Simulation summary

[r²SCAN] K5AgO2Te [P4/mmm]: formation energy = -1.15 eV per atom